ωB97M-V//r2SCAN+rVV10 gives the reaction O-Hf(NEtMe)3* + AcOH → O-Hf(NEtMe)2(OAc)* + HNEtMe (co-reactant's ligand exchange; following O-H* + Hf(NEtMe)4 → O-Hf(NEtMe)3* + HNEtMe; the grafted Hf is bonded to one O and one OH of the surface) on hydroxylated α-cristobalite SiO2(101) with 4.9 single silanols per nm² (1.63 nm² cell) (remark: r2SCAN+rVV10 missed its lab check on barriers; a higher saddle may lie on the way; a lower path may exist; the saddle may be that of another motion) an activation barrier (from the adsorbed state) of 0.79 eV.
HSE06-D3(BJ)//r2SCAN+rVV10 predicts that the etch step Br2(g) → Br (held as an anion, near the surface but with no covalent bond to it) + Br (on a further Ge and a further Ge), with the surface's Ge-Ge parted (the first reaction of Br2 near the Ge-Ge back bond of (*Ge)2GeBr2; once the site has reacted with 1 HBr) on (2×1) Ge(100) with one hydrogen atom chemisorbed on each atom of the surface dimers (1.28 nm² cell) (remark: r2SCAN+rVV10 missed its lab check on barriers; another bond may react more easily) has an activation barrier (from the adsorbed state) of 0.54 eV, a transition-state energy (relative to the separated reactants) of 0.01 eV, a reverse barrier of 0.84 eV and an overall barrier (largest rise from any state to a later one) of 0.54 eV.